Simulation summary

Formula	Space group	Case	Method	Remark	Lowest optical phonon at the zone centre (negative if imaginary) [cm⁻¹]
rutile TiO2	P42/mnm	+3.6% shear strain between [110] and [001]	PBEsol	doubtful: two programs disagree under PBEsol	-66.09